DFT results

rhombohedral VTaC2 in R-3m by r2SCAN meta-GGA -> largest atomic magnetic moment 0.58 μB, spontaneous magnetization 0.00 T, spin polarization ratio at the Fermi energy (absolute value) 0.0 %, energy gain of the FM state over the most stable alternative spin configuration -10 meV per magnetic atom
TiNb3W2O7 in Pmmm by r2SCAN meta-GGA -> largest atomic magnetic moment 0.76 μB, spontaneous magnetization 0.00 T, spin polarization ratio at the Fermi energy (absolute value) 0.0 %, energy gain of the FM state over the most stable alternative spin configuration -52 meV per magnetic atom